Calculated properties

Task: estimate the r2SCAN+D3(BJ)-ATM result for MgZnHgO3 (space group P2/m).
Answer: energy of mixing from Zn2HgO3 and Mg2HgO3 in the R-3m structure -1.998 meV/atom